Crystal & Space group & Method & Remark & Result \\
\hline
Lu$_3$Sb$_2$Te$_2$Y & No. 8 & r²SCAN & - & ΔH$_f$ -1.35 eV atom⁻¹ \\
HgSeTe$_4$Zn$_4$ & No. 82 & Stillinger-Weber (force field) & - & elastic stiffness coefficient c$_{44}$ 27.88 GPa; ν (Hill average) 0.330; polycrystalline longitudinal elastic wave velocity v$_l$ 3.876 km/s; v$_t$ (polycrystal) 1.954 km/s; elastic Debye temperature θ$_D$ 214.5 K \\
AlCr$_5$ & No. 123 & WC & doubtful & net magnetization 0.46 μ_B/atom \\
Cu2CdGeSe3S & P1 & r²SCAN & doubtful: the gap is so narrow that the bands may be inverted & hole effective mass (harmonic mean over directions) 0.212 m_0 \\